Task: estimate the r²SCAN+U result for Al3VO6 (C2, #5).
Answer: atomic volume 9.9 Å3/atom

Task: estimate the DFT-r2SCAN result for V5B6 (110) (Pmma, #51).
Answer: work function 4.66 eV

Q: What does DFT-HSE06 give for OsSeS (R3)?
A: The calculated Eg is 0.59 eV.

Q: What does DFT-r2SCAN give for LaMgCo4 (100) (F-43m, #216)?
A: The work function is 3.54 eV.